According to PBEsol, ordered Cd₀.₅Hg₀.₅S (P4̄m2, no. 115) (-2.25% biaxial strain in (001), no Poisson relaxation) (remark: without LO-TO splitting) has a maximum zone-center phonon frequency (no LO-TO splitting) of 300 1/cm.
According to HSE06@PBE, a 2D slab of Sb₂Te₃ (biaxial strain ε_∥ = -2%) has an EA of 3.80 eV.
Experiment gives GaN (hexagonal, P63mc) a hole mass of 0.8 m_e (300 K). According to optB88-vdW, GaN (P6₃/mmc, no. 194) (remark: doubtful) has a reciprocal of the direction-averaged inverse hole effective mass of 1.610 m_e.
At the LDA level, Al₂Ru (Fm3̄m, no. 225) (at the lattice parameters of Al₂Cu) (remark: without LO-TO splitting) shows a maximum zone-center phonon frequency (no LO-TO splitting) of 360 1/cm.